Computed values

HISS predicts that interstitial O2 in an amorphous In–Ga–Zn oxide with atomic ratio In:Ga:Zn = 4:1:1 (at a void-edge site hosting molecular O2 (S = 1) at q = 0, one O coordinated to In at 2.48 Å and the other to no metal) (remark: a learned potential made the glass; not checked against measurements, and a related check on crystals missed; one site in one model; includes a lasting rearrangement of the glass) has an effective correlation energy U of 0.37 eV.

r2SCAN predicts that a single N-for-O substitution in an amorphous InGaZnO4 model obtained by cooling at 3 K ps⁻¹ (site: O, original bonds: O–In 2.06 Å, O–In 2.09 Å, O–In 2.10 Å) (remark: a learned potential made the glass; not checked against measurements, and a related check on crystals missed; a single hole may be bound too weakly; one site in one model) has an effective correlation energy U of 0.98 eV.

HSE06 (relaxed in HSE06) predicts that interstitial oxygen in amorphous indium gallium zinc oxide (In:Ga:Zn = 5:1:3) (at a site where it rests at charge 0 as a peroxide ion, with O bonded to Ga at 1.92 Å, In at 2.46 Å, In at 2.61 Å, and O bonded to Zn at 2.11 Å, In at 2.15 Å) (remark: a learned potential made the glass; not checked against measurements, and a related check on crystals missed; one site in one model) has an effective correlation energy U of -0.40 eV.

HISS predicts that interstitial C near the interface of SiO2 on the polar faces of 4H-SiC (0.9 Å into the amorphous SiO2 from interface 1, the Si face, (0001), of 4H-SiC against SiO2, bonded to 1 C + 1 O + 1 Si at charge +2, bonded to 1 C + 2 Si at charge -2) (remark: one site in one model; the defect moves or rebonds away from this site; the same calculation in HSE06 missed its lab check) has an effective correlation energy U (charge +1) of 0.82 eV, an effective correlation energy U (charge 0) of 0.77 eV and an effective correlation energy U (charge -1) of 0.87 eV.